## monoclinic NaUVO5 (C2/c, No. 15)
r2SCAN+U results
electron density of states mass: 3.5 m_e
effective density of conduction states at 300 K: 1.7e+20 per cm³
distance to the next conduction band of its spin: 0.06 eV
distance to the conduction bottom of the other spin: 0.56 eV
hole mass: 11 m_e
hole density of states mass: 11 m_e